{"compound": "HfO₂ (amorphous, 6.7 surface OH per nm²)", "system": "surface Hf atom (bonded to 7 O; 2.5 Å below the adsorbate-free surface's top heavy atom) beside intact adsorbed AlMe3, coverage 0.84 per nm²", "method": "PBEsol ΔSCF on r2SCAN+rVV10 geometries", "remark": "its lab check passed, but had no case like this; one small patch, and a learned potential made the glass; its calibration, in a metal, may not carry over; a bond of the surface opens; less sure for a transition metal in a compound", "hafnium 4f7/2 ionisation energy referred to the adsorbate-free surface's vacuum level after calibration against a single measured line [eV]": 20.75}